First-principles data

Compound  Symmetry  Case  Method  Remark  Result
LuWO4  P2/c  (010)-plane biaxial strain: +2.4%, cell clamped out of plane  BEEF-vdW  -  density of states within about 0.4 eV of the Fermi level 0.519 states/eV per atom; energy relative to the unstrained cell 13.52 meV/atom; mean in-plane stress, positive in tension 7.331 GPa
BaSrNi2Si2  P4mm  same cell size and shape as BaCaNi2Si2  DFT (r2SCAN)  -  theoretical band gap 0.00 eV
LaBr2  R3m  +1.2% biaxial strain in the (0001) plane  optB88-vdW  doubtful: the average over energy may be far from the value at the Fermi level itself, and can even change the other way  density of states within about 0.2 eV of the Fermi level 1.561 states/eV per atom
tungstenite (tungsten disulfide)  P63/mmc  +3.38% [11-20]/[0001] shear strain  BEEF-vdW  -  lowest optical phonon at the zone centre (negative if imaginary) 12.57 cm⁻¹